tolbachite (copper(II) chloride) / r2SCAN+rVV10 / theoretical minimum vertical gap between the valence and conduction bands: 1.21 eV
ClCoH<sub>4</sub>Mn<sub>2</sub> (I4mm) / r2SCAN+rVV10 / magnetic moment: 0.00 Bohr magnetons per atom
CsCl-type cesium hydride (Pm-3m) / DFT-HSE06 / formation energy from the elements: -0.14 eV atom⁻¹; vs expt.: CsH (Fm-3m): formation enthalpy -56 kJ/mol
CdPoO3 (R-3) / DFT-HSE06 / theoretical bandgap: 2.56 eV
Cl<sub>6</sub>Cs<sub>2</sub>MnNi (P-3m1) / r2SCAN+U+rVV10 / formation energy from the elements: -1.79 eV atom⁻¹
orthorhombic I (Cmce) / r2SCAN+D3 / formation energy from the elements: 0.00 eV atom⁻¹
AcBr<sub>6</sub>Cs<sub>2</sub>Li (Fm-3m) / DFT-r2SCAN / electronic contribution to the dielectric constant: 3.00
CsNbI6 (C2/c) / DFT-HSE06 / theoretical minimum vertical gap between the valence and conduction bands: 1.17 eV